Q: What does rev-vdW-DF2 give for CH3CHOH adsorbed on Ru(0001) precovered with 2.0 CH2CHCHCH2 per nm² (1.02 nm² cell)?
A: The shortest adsorbate-to-substrate C–Ru bond distance is 2.14 Å, the shortest adsorbate-to-substrate O–Ru bond distance is 2.24 Å, the maximum C–H bond distance in the adsorbate is 1.11 Å, the C-C bond length of the adsorbed species is 1.51 Å, the r(C–O) within the adsorbate is 1.49 Å and the r(O–H) within the adsorbate is 0.98 Å.